Calculated properties

Task: estimate the PET-MAD-S 1.6 (machine-learned potential) result for Ga6Sr [#123].
Answer: bulk modulus B 54 GPa

Q: What does PET-OMAD-S (machine-learned potential) give for Bi3In4Sb [#215]?
A: The bulk modulus B is 38 GPa.

Task: estimate the PBEsol result for GaCuNiRu [#216].
Answer: bulk modulus B 211 GPa

Q: What does HSE06 give for InRh3CaGe [#187]?
A: The bulk modulus B is 126 GPa.